First-principles data

RbHS (rubidium hydrosulfide) (R3m), substitutional Cs impurity at the Rb site, 1-in-12 replacement / hybrid DFT (HSE06) (remark: doubtful: it includes the strain energy of another functional's geometry) / substitution energy E_sub: 0.0 eV
Mg2Pd5Au5 (C2/m), neutral Mg-on-Pd antisite (next to 6 Au, 2 Mg and 4 Pd), 36-atom cell, from the pure elements / hybrid DFT (HSE06) (remark: doubtful: it includes the strain energy of another functional's geometry) / E_f: -1.1 eV
Ir2RhS8 (P-1) / TASK / electronic density of states near the Fermi level (within about 0.4 eV): 0.310 states/eV per atom
InGa2AlS6 (C2/c) / DFT (LDA) / calculated Eg: 1.0 eV
SrCaO4 (C2) / HISS / calculated width of the largest electronic gap close to EF: 6.215 eV / calculated E_gap (HOMO-LUMO): 6.215 eV
NiRhF6 (R-3), (10-10)-oriented surface, t_film = 4.3 Å / hybrid DFT (HSE06) / calculated Eg: 0.5 eV
Ir2Rh3Pt2 (P-1) / DFT (LDA) / electronic density of states near the Fermi level (within about 0.4 eV): 1.357 states/eV per atom
Ti3Cu2In3 (P-62m) / DFT-PBEsol / net magnetization: 0.0 μ_B/atom
Fe5Co4Ni (P4/m) / DFT-PBEsol / volume per atom: 11 A^3/atom
La5YP2S4 (P1) / PET-MAD-S 1.6 (machine-learned potential) / volume per atom: 25 A^3/atom
LaIrGe2Si (I4mm), neutral Ge-on-Si antisite, 25-atom cell / hybrid DFT (HSE06) / electronic density of states near the Fermi level (within about 0.4 eV): 0.256 states/eV per atom
MgCdS2 (Pmc2_1), (010)-oriented surface, t_film = 21.1 Å / DFT-PBEsol / EA: 4.3 eV
Ga2GeO5 (Pnnm), substitutional C impurity at the Ga site (5-fold site), 1-in-8 replacement / PBEsol+D3 (remark: doubtful: it includes the strain energy of another functional's geometry) / substitution energy E_sub: 5.3 eV
ZnCd3As4O14 (P1) / hybrid DFT (HSE06) (remark: doubtful: it includes the strain energy of another functional's geometry) / formation energy referenced to the P-1 phases of Zn2As2O7 and Cd2As2O7: 2.538 meV atom⁻¹
Sr2NiSi3 (Pmm2), neutral Si vacancy defect (next to 2 Ni and 1 Si), 24 atoms per supercell / DFT (r2SCAN) / electronic density of states near the Fermi level (within about 0.4 eV): 0.386 states/eV per atom
Hf3S4Se2 (P31m), 2D sheet, 1L nanosheet / rev-vdW-DF2 (remark: doubtful: it includes the strain energy of another functional's geometry) / heat of formation: -1.6 eV/atom